1. tetragonal Ta8Nb(110) surface (I4/mmm), 13.9 Å film: r²SCAN density of states within about 0.2 eV of the Fermi level 1.280 states/eV per atom
2. orthorhombic HfTi2C (Cmmm): PBEsol density of states within about 0.2 eV of the Fermi level 0.795 states/eV per atom, mean Fermi velocity 2.842 10⁵ m/s, shear modulus (Hill average) 72.42 GPa, Young's modulus (Hill average) 184.7 GPa, Poisson's ratio (Hill average) 0.275, longitudinal speed of sound in a polycrystal 5.464 km/s